PBEsol on r2SCAN+rVV10 geometries run on free-standing rutile (P42/mnm) TiO2(110) slab with 6 cation layers, 2×1 cell, bare, 2 Sc_Ti + 1 V_O per 38 Å² cell, dopants in the second cation layer (remark: the same calculation in r2SCAN+rVV10 missed its lab check) finished: Sc dopant segregation energy from the center of the film (negative favors segregation) = -0.197 eV per Sc